{"formula": "GdI2Br", "sg": "C2/m, #12", "xc": "r2SCAN+rVV10", "NN Gd–Br separation [Å]": 2.83, "NN Gd–I separation [Å]": 3.05}
{"formula": "rock salt cadmium(II) oxide", "case": "neutral Cd vacancy, Cd-rich", "xc": "r2SCAN", "defect formation energy [eV]": 4.45}
{"formula": "X1-lutetium oxyorthosilicate", "case": "interstitial O", "xc": "HSE06", "remark": "further charges may be stable", "E(2-/0) - E_VBM [eV]": 2.53, "E_CBM - E(2-/0) [eV]": 3.82}
{"formula": "Ba3As2P4O16", "sg": "C2/c, #15", "case": "H in an interstitial position, in the growth that favours it most", "xc": "r2SCAN with HSE06 band edges", "remark": "further charges may be stable", "defect formation energy at mid-gap [eV]": 1.13}
{"formula": "Ag2PSe3 (silver hexaselenohypodiphosphate)", "sg": "P212121, #19", "case": "hole trapped by its own lattice distortion", "xc": "r2SCAN", "remark": "no self-trapped carrier was found", "stabilisation energy of the self-trapped state [eV]": 0.00}
{"formula": "PuTe3", "sg": "Cmcm", "case": "(010) surface, ending in 2 Te over Pu", "xc": "r2SCAN+rVV10", "shift of the outer Te atoms toward the vacuum, relative to the slab midplane [Å]": 0.01}
{"formula": "beta-silicon nitride", "sg": "P63/m, #176", "case": "complex formed by an Al dopant on a Si site and a Ge dopant on a Si site", "xc": "HSE06", "net magnetic moment of the defect with charge 0 [Bohr magnetons]": 1, "net magnetic moment of the defect with charge -1 [Bohr magnetons]": 0}
{"formula": "SiC (silicon carbide)", "case": "Li hopping between interstitial positions, 3C, charge state +1", "xc": "RPA+ on HSE06's orbitals", "remark": "this method missed its lab check", "Em (3D) [eV]": 2.03}